DFT results

r²SCAN+U+rVV10 run on monoclinic V2AtCl5 (space group No. 6) finished: calculated band gap = 1.1 eV
HSE06 hybrid DFT run on monoclinic lead titanate (PbTiO3) (space group No. 11) finished: calculated band gap = 3.8 eV
HSE06 hybrid DFT run on monoclinic Na2CdPuS4 (space group No. 10) finished: calculated band gap = 1.6 eV
r2SCAN meta-GGA run on orthorhombic Cr2FeIr6 (space group No. 69) finished: calculated band gap = 0.0 eV
r²SCAN+rVV10 run on Ca5Ge2Sb2 (space group Cmce) finished: calculated band gap = 0.0 eV
r2SCAN meta-GGA run on RbCaScF6 (space group Imma) finished: calculated band gap = 6.8 eV
GW (G0W0 from r²SCAN) run on Co2Mn3O8 (space group Pmn21) finished: calculated band gap = 1.3 eV
HSE06 hybrid DFT run on hexagonal Cs3Fe2Br9 (space group No. 194) finished: calculated band gap = 2.5 eV
r²SCAN+rVV10 run on monoclinic Ba6BiSe2I3 (space group No. 12) finished: calculated band gap = 0.0 eV
HSE06 hybrid DFT run on cubic K2NaGdCl6 (space group No. 225) finished: calculated band gap = 6.2 eV
HSE06 hybrid DFT run on HgZnI2 (space group Cmme) finished: calculated band gap = 2.6 eV
r2SCAN meta-GGA run on trigonal SrTiTeO6 (space group No. 163) finished: calculated band gap = 3.1 eV